Calculated properties

At the MN12-L level, tetragonal Y₃Ag₂Al [P4/mmm, No. 123] shows an electronic DOS in a window of about ±0.2 eV centered on the Fermi energy of 0.640 states/eV per atom.
At the LAK level, tetragonal Mg₂Ga [P4/nmm, No. 129] (in the unit cell of Mg₂Si) shows an electronic DOS in a window of about ±0.2 eV centered on the Fermi energy of 0.332 states/eV per atom.
At the PBEsol+SOC level, orthorhombic Co₅Pt [Cmmm, No. 65] shows an electronic DOS in a window of about ±0.2 eV centered on the Fermi energy of 1.130 states/eV per atom, a max. atomic spin moment ms of 1.661 μB and a largest absolute orbital contribution to an atom's magnetic moment of 0.069 μB.
At the r2SCAN level, AlB4N4P [R3m] (+2.4% shear strain between [11-20] and [1-100]) shows an electronic DOS in a window of about ±0.2 eV centered on the Fermi energy of 0.020 states/eV per atom, an E_strained − E_unstrained of 2.416 meV per atom and a shearing stress (τ) of 4.128 GPa.